## gaseous MnCp(CO)2(NH3)⁻, doublet, in loosely held pieces, anion of: amminedicarbonyl(cyclopentadienyl)manganese
ωB97M-V//ωB97X-D3(BJ) results
remark: the quartet is spin-contaminated, so the true gap may differ much
electronic spin-state splitting E_quartet − E_doublet: 0.70 eV